Simulation summary

| Crystal | Space group | Theory | Calculated bandgap [eV] |
|---|---|---|---|
| Mg2NiRu3Sn2 | Pn-3m | r²SCAN | 0.00 |
| Hg2SbTe | C2/m, no. 12 | r²SCAN | 0.00 |